Calculated properties

Ga₃In₅Se₆Te₂ [P1, triclinic], Bi on the Se site (site 3 of 6), 1 out of 12 / vdW-DF-cx (remark: doubtful) / net spin magnetic moment per cell 0.331 μB / largest on-site spin moment 0.138 μB
CdS₃SeZn₃ [Pmm2, orthorhombic], neutral vacancy on the Zn sublattice (site 3 of 3), supercell of 32 atoms / r2SCAN (remark: doubtful: the moment doesn't fit the electron count, so bands are partly filled on this k-mesh) / net spin magnetic moment per cell 1.737 μB / largest on-site spin moment 0.212 μB